compound  space group  case  theory  remark  result
Bi2SSe2  R-3m, no. 166  holes in the valence band  HSE06 + SOC  -  Seebeck coefficient at 900 K (doping 1e+18 per cm³) -38 μV/K; Seebeck coefficient at 900 K (doping 1e+19 per cm³) 138 μV/K; Seebeck coefficient at 900 K (doping 1e+20 per cm³) 238 μV/K; Seebeck coefficient at 900 K (doping 1e+21 per cm³) 121 μV/K
SrC2O4·H2O  P-1, no. 2  electrons in the conduction band  r2SCAN + SOC  -  Seebeck coefficient at 900 K (doping 1e+18 per cm³) -773 μV/K; Seebeck coefficient at 900 K (doping 1e+19 per cm³) -574 μV/K; Seebeck coefficient at 900 K (doping 1e+20 per cm³) -376 μV/K; Seebeck coefficient at 900 K (doping 1e+21 per cm³) -174 μV/K
CaMgSn  Pnma, no. 62  holes in the valence band  HSE06 + SOC  -  Seebeck coefficient at 900 K (doping 1e+18 per cm³) -44 μV/K; Seebeck coefficient at 900 K (doping 1e+19 per cm³) -38 μV/K; Seebeck coefficient at 900 K (doping 1e+20 per cm³) 19 μV/K; Seebeck coefficient at 900 K (doping 1e+21 per cm³) 66 μV/K
K3Na(SO4)2  P-3m1  holes  HSE06 + SOC  The holes are so heavy that they may hop rather than move in bands, which the calculation assumes  Seebeck coefficient at 900 K (doping 1e+18 per cm³) 887 μV/K; Seebeck coefficient at 900 K (doping 1e+19 per cm³) 688 μV/K; Seebeck coefficient at 900 K (doping 1e+20 per cm³) 490 μV/K; Seebeck coefficient at 900 K (doping 1e+21 per cm³) 291 μV/K
Ag2MgGaF7  Imma  holes  r2SCAN + SOC  The holes are so heavy that they may hop rather than move in bands, which the calculation assumes  Seebeck coefficient at 900 K (doping 1e+18 per cm³) 875 μV/K; Seebeck coefficient at 900 K (doping 1e+19 per cm³) 677 μV/K; Seebeck coefficient at 900 K (doping 1e+20 per cm³) 478 μV/K; Seebeck coefficient at 900 K (doping 1e+21 per cm³) 278 μV/K
C14H16N2O8Zn  P-1, no. 2  holes in the valence band  HSE06 + SOC  -  Seebeck coefficient at 900 K (doping 1e+18 per cm³) 760 μV/K; Seebeck coefficient at 900 K (doping 1e+19 per cm³) 562 μV/K; Seebeck coefficient at 900 K (doping 1e+20 per cm³) 363 μV/K; Seebeck coefficient at 900 K (doping 1e+21 per cm³) 159 μV/K
CeHf3O8  P-1, no. 2  holes in the valence band  HSE06 + SOC  -  Seebeck coefficient at 900 K (doping 1e+18 per cm³) 821 μV/K; Seebeck coefficient at 900 K (doping 1e+19 per cm³) 623 μV/K; Seebeck coefficient at 900 K (doping 1e+20 per cm³) 425 μV/K; Seebeck coefficient at 900 K (doping 1e+21 per cm³) 230 μV/K
Ca3(PO4)2  R-3m  electrons  r2SCAN + SOC  -  Seebeck coefficient at 900 K (doping 1e+18 per cm³) -765 μV/K; Seebeck coefficient at 900 K (doping 1e+19 per cm³) -567 μV/K; Seebeck coefficient at 900 K (doping 1e+20 per cm³) -370 μV/K; Seebeck coefficient at 900 K (doping 1e+21 per cm³) -180 μV/K
GeO6SrTe  P312, no. 149  holes in the valence band  r2SCAN + SOC  The holes are so heavy that they may hop rather than move in bands, which the calculation assumes  Seebeck coefficient at 900 K (doping 1e+18 per cm³) 917 μV/K; Seebeck coefficient at 900 K (doping 1e+19 per cm³) 718 μV/K; Seebeck coefficient at 900 K (doping 1e+20 per cm³) 520 μV/K; Seebeck coefficient at 900 K (doping 1e+21 per cm³) 322 μV/K
IrSb3  Im-3  electrons  HSE06 + SOC  -  Seebeck coefficient at 900 K (doping 1e+18 per cm³) -273 μV/K; Seebeck coefficient at 900 K (doping 1e+19 per cm³) -485 μV/K; Seebeck coefficient at 900 K (doping 1e+20 per cm³) -308 μV/K; Seebeck coefficient at 900 K (doping 1e+21 per cm³) -158 μV/K
Cu2GaAlTe4  I-42m  electrons  HSE06 + SOC  -  Seebeck coefficient at 900 K (doping 1e+18 per cm³) -507 μV/K; Seebeck coefficient at 900 K (doping 1e+19 per cm³) -332 μV/K; Seebeck coefficient at 900 K (doping 1e+20 per cm³) -159 μV/K
Ba6Hf5S16  I4/mmm, no. 139  holes in the valence band  HSE06 + SOC  -  Seebeck coefficient at 900 K (doping 1e+18 per cm³) 734 μV/K; Seebeck coefficient at 900 K (doping 1e+19 per cm³) 544 μV/K; Seebeck coefficient at 900 K (doping 1e+20 per cm³) 346 μV/K; Seebeck coefficient at 900 K (doping 1e+21 per cm³) 150 μV/K
B4H20MgN4Na2  I41/a, no. 88  electrons in the conduction band  r2SCAN + SOC  -  Seebeck coefficient at 900 K (doping 1e+18 per cm³) -659 μV/K; Seebeck coefficient at 900 K (doping 1e+19 per cm³) -461 μV/K; Seebeck coefficient at 900 K (doping 1e+20 per cm³) -265 μV/K; Seebeck coefficient at 900 K (doping 1e+21 per cm³) -83 μV/K
BaFS2Y  P4/mmm, no. 123  electrons in the conduction band  r2SCAN + SOC  -  Seebeck coefficient at 900 K (doping 1e+18 per cm³) -555 μV/K; Seebeck coefficient at 900 K (doping 1e+19 per cm³) -359 μV/K; Seebeck coefficient at 900 K (doping 1e+20 per cm³) -177 μV/K
CdMg2S2Se  Cmc21, no. 36  electrons in the conduction band  r2SCAN + SOC  -  Seebeck coefficient at 900 K (doping 1e+18 per cm³) -460 μV/K; Seebeck coefficient at 900 K (doping 1e+19 per cm³) -266 μV/K; Seebeck coefficient at 900 K (doping 1e+20 per cm³) -103 μV/K
ordered Sr0.25Ca0.75O  Pm-3m, no. 221  holes in the valence band  r2SCAN + SOC  -  Seebeck coefficient at 900 K (doping 1e+18 per cm³) 848 μV/K; Seebeck coefficient at 900 K (doping 1e+19 per cm³) 650 μV/K; Seebeck coefficient at 900 K (doping 1e+20 per cm³) 452 μV/K; Seebeck coefficient at 900 K (doping 1e+21 per cm³) 259 μV/K